{"formula": "pristine surface of amorphous HfO2", "case": "S atom (in C2H5S; bonded to C, and to Hf of the surface) of reacted EtSH (split into C2H5S (on Hf) and H (on O)), adsorbate coverage of 0.84 per nm²", "xc": "PBEsol ΔSCF on r²SCAN+rVV10 geometries", "remark": "its lab check passed, but had no case like this; one small patch, and a learned potential made the glass; other products may be lower", "BE(S 2p3/2) relative to E_vac of the surface prior to adsorption (single-line experimental calibration) [eV]": 166.57}